rigid-ion Morse (force field) run on MgZnO2 (space group R3m), +0.8% biaxial strain in the (0001) plane finished: V/N = 12.0 Å³ per atom
GGA-PBEsol run on LiTl3Ga3Bi (space group P4mm) finished: V/N = 23.4 Å³ per atom
GGA-PBEsol run on PbGe (space group F-43m) finished: V/N = 31.6 Å³ per atom
PET-OMAD-S (machine-learned potential) run on Ta5NbRu6 (space group C2/m) finished: V/N = 15.5 Å³ per atom
GGA-PBEsol run on Tl2CO3 (space group C2/m), +4.5% biaxial strain in the (010) plane finished: V/N = 17.9 Å³ per atom
GGA-PBEsol run on MnS2 (space group Pa-3), spins alternating (001) planes finished: V/N = 13.5 Å³ per atom
DFT-LDA run on ZnSCl (space group P21/m) finished: V/N = 18.1 Å³ per atom
PBE+U run on Mg2Mn2OF6 (space group Fd-3m) finished: V/N = 11.8 Å³ per atom